| Compound | Symmetry | Case | Method | Mean atomic volume [Å³ per atom] |
|---|---|---|---|---|
| MnCd3SeTe3 | Amm2 | at 4 gigapascals | MACE-MPA-0 (machine-learned potential) | 31 |
| magnesium cobalt nickel carbide Mg2Co3Ni3C2 | Pmmm | - | LDA | 10 |